r²SCAN predicts that Gd2HfN3 (space group #164) has a mean atoms-in-molecules (AIM) basin volume for Gd of 14.9 Å³, a mean atoms-in-molecules (AIM) basin volume for Hf of 11.4 Å³ and a mean atoms-in-molecules (AIM) basin volume for N of 14.0 Å³.
r2SCAN+rVV10 gives Rb2Mg2SeS2 (space group #12) a mean atoms-in-molecules (AIM) basin volume for Rb of 28.8 Å³, a mean atoms-in-molecules (AIM) basin volume for Mg of 6.4 Å³, a mean atoms-in-molecules (AIM) basin volume for Se of 43.8 Å³ and a mean atoms-in-molecules (AIM) basin volume for S of 41.2 Å³.
r2SCAN+rVV10 gives C8H9NO2 (space group P21/c) a mean atoms-in-molecules (AIM) basin volume for C of 9.7 Å³, a mean atoms-in-molecules (AIM) basin volume for H of 5.5 Å³, a mean atoms-in-molecules (AIM) basin volume for O of 15.3 Å³ and a mean atoms-in-molecules (AIM) basin volume for N of 13.5 Å³.
r²SCAN predicts that BaCoAl6 (space group #123) has a mean atoms-in-molecules (AIM) basin volume for Ba of 25.4 Å³, a mean atoms-in-molecules (AIM) basin volume for Co of 28.1 Å³ and a mean atoms-in-molecules (AIM) basin volume for Al of 17.3 Å³.
r²SCAN gives CaAgAl4 (space group #63) a mean atoms-in-molecules (AIM) basin volume for Ca of 13.8 Å³, a mean atoms-in-molecules (AIM) basin volume for Ag of 30.2 Å³ and a mean atoms-in-molecules (AIM) basin volume for Al of 18.0 Å³.
r2SCAN+rVV10 predicts that SiAsSe3 (space group #148) has a mean atoms-in-molecules (AIM) basin volume for As of 20.1 Å³, a mean atoms-in-molecules (AIM) basin volume for Si of 11.0 Å³ and a mean atoms-in-molecules (AIM) basin volume for Se of 32.6 Å³.
r2SCAN+rVV10 predicts that AgSeF5 (space group #62) has a mean atoms-in-molecules (AIM) basin volume for Ag of 17.9 Å³, a mean atoms-in-molecules (AIM) basin volume for Se of 11.6 Å³ and a mean atoms-in-molecules (AIM) basin volume for F of 12.9 Å³.
r2SCAN+rVV10 gives Ba2SrTe3 (space group P-3m1) a mean atoms-in-molecules (AIM) basin volume for Ba of 29.4 Å³, a mean atoms-in-molecules (AIM) basin volume for Sr of 21.2 Å³ and a mean atoms-in-molecules (AIM) basin volume for Te of 55.4 Å³.
r2SCAN+rVV10 predicts that BaBiAuTe3 (space group #11) has a mean atoms-in-molecules (AIM) basin volume for Ba of 28.3 Å³, a mean atoms-in-molecules (AIM) basin volume for Bi of 25.7 Å³, a mean atoms-in-molecules (AIM) basin volume for Au of 23.9 Å³ and a mean atoms-in-molecules (AIM) basin volume for Te of 41.8 Å³.
r²SCAN gives YbNi4B (space group #191) a mean atoms-in-molecules (AIM) basin volume for Yb of 14.2 Å³, a mean atoms-in-molecules (AIM) basin volume for Ni of 12.6 Å³ and a mean atoms-in-molecules (AIM) basin volume for B of 7.6 Å³.
r²SCAN gives CuPS3 (space group #136) a mean atoms-in-molecules (AIM) basin volume for Cu of 13.8 Å³, a mean atoms-in-molecules (AIM) basin volume for P of 11.1 Å³ and a mean atoms-in-molecules (AIM) basin volume for S of 26.8 Å³.
r²SCAN gives Sc5Rh4In (space group P4/mmm) a mean atoms-in-molecules (AIM) basin volume for Sc of 10.7 Å³, a mean atoms-in-molecules (AIM) basin volume for Rh of 23.7 Å³ and a mean atoms-in-molecules (AIM) basin volume for In of 29.0 Å³.
r2SCAN+rVV10 predicts that Sn4Sb2TeSe (space group #42) has a mean atoms-in-molecules (AIM) basin volume for Sn of 25.3 Å³, a mean atoms-in-molecules (AIM) basin volume for Sb of 32.5 Å³, a mean atoms-in-molecules (AIM) basin volume for Te of 34.8 Å³ and a mean atoms-in-molecules (AIM) basin volume for Se of 30.2 Å³.
r²SCAN gives SrCO3 (space group P21/m) a mean atoms-in-molecules (AIM) basin volume for Sr of 16.7 Å³, a mean atoms-in-molecules (AIM) basin volume for C of 3.4 Å³ and a mean atoms-in-molecules (AIM) basin volume for O of 15.5 Å³.
r²SCAN gives PdAg2F (space group #187) a mean atoms-in-molecules (AIM) basin volume for Pd of 16.6 Å³, a mean atoms-in-molecules (AIM) basin volume for Ag of 15.5 Å³ and a mean atoms-in-molecules (AIM) basin volume for F of 11.0 Å³.
r2SCAN+U+rVV10 gives C5H18N2O21Se6V3 (space group #1) a mean atoms-in-molecules (AIM) basin volume for N of 10.5 Å³, a mean atoms-in-molecules (AIM) basin volume for H of 4.1 Å³, a mean atoms-in-molecules (AIM) basin volume for V of 7.6 Å³, a mean atoms-in-molecules (AIM) basin volume for C of 8.3 Å³, a mean atoms-in-molecules (AIM) basin volume for O of 15.3 Å³ and a mean atoms-in-molecules (AIM) basin volume for Se of 15.4 Å³.
r2SCAN+rVV10 gives C10H8O2 (space group #2) a mean atoms-in-molecules (AIM) basin volume for C of 8.7 Å³, a mean atoms-in-molecules (AIM) basin volume for H of 5.9 Å³ and a mean atoms-in-molecules (AIM) basin volume for O of 17.9 Å³.
r²SCAN gives TiRhGa (space group #189) a mean atoms-in-molecules (AIM) basin volume for Ti of 10.1 Å³, a mean atoms-in-molecules (AIM) basin volume for Rh of 19.7 Å³ and a mean atoms-in-molecules (AIM) basin volume for Ga of 14.6 Å³.
r2SCAN+U gives Ba3CrO5 (space group I4/mcm) a mean atoms-in-molecules (AIM) basin volume for Ba of 23.4 Å³, a mean atoms-in-molecules (AIM) basin volume for Cr of 8.2 Å³ and a mean atoms-in-molecules (AIM) basin volume for O of 15.5 Å³.
r2SCAN+rVV10 gives C3H6BrLiN2 (space group #14) a mean atoms-in-molecules (AIM) basin volume for Li of 3.6 Å³, a mean atoms-in-molecules (AIM) basin volume for C of 8.9 Å³, a mean atoms-in-molecules (AIM) basin volume for N of 17.3 Å³, a mean atoms-in-molecules (AIM) basin volume for H of 6.8 Å³ and a mean atoms-in-molecules (AIM) basin volume for Br of 44.5 Å³.
r²SCAN predicts that Zn3Al2 (space group Fddd) has a mean atoms-in-molecules (AIM) basin volume for Zn of 16.6 Å³ and a mean atoms-in-molecules (AIM) basin volume for Al of 13.8 Å³.
r²SCAN predicts that ZnTcF6 (space group #148) has a mean atoms-in-molecules (AIM) basin volume for Zn of 8.4 Å³, a mean atoms-in-molecules (AIM) basin volume for Tc of 10.4 Å³ and a mean atoms-in-molecules (AIM) basin volume for F of 14.0 Å³.
r2SCAN+rVV10 gives C5H8Cl8N6O4P6 (space group #2) a mean atoms-in-molecules (AIM) basin volume for C of 7.1 Å³, a mean atoms-in-molecules (AIM) basin volume for H of 5.8 Å³, a mean atoms-in-molecules (AIM) basin volume for P of 4.1 Å³, a mean atoms-in-molecules (AIM) basin volume for O of 14.9 Å³, a mean atoms-in-molecules (AIM) basin volume for N of 18.8 Å³ and a mean atoms-in-molecules (AIM) basin volume for Cl of 32.0 Å³.
r²SCAN predicts that BiAsO4 (space group #31) has a mean atoms-in-molecules (AIM) basin volume for Bi of 18.2 Å³, a mean atoms-in-molecules (AIM) basin volume for As of 7.9 Å³ and a mean atoms-in-molecules (AIM) basin volume for O of 15.4 Å³.